Simulation summary

When interstitial N in BN (F-43m) (charge 0, spin 1/2, about D2 symmetry, nucleus: B with 4 N at 1.54 to 1.58 Å, 2.5 Å from the atom with the most spin, mean of 4 alike) is calculated with DD-PBE0 on HSE06 geometries, the isotropic ¹¹B hyperfine coupling constant is 0.57 MHz, the A<sub>dip</sub>(¹¹B) (A∥ = A<sub>iso</sub> + 2A_dip) is 0.92 MHz, the e²qQ/h for ¹¹B is -0.26 MHz and the spin density integrated over the atom's Voronoi cell is 0.000 electrons.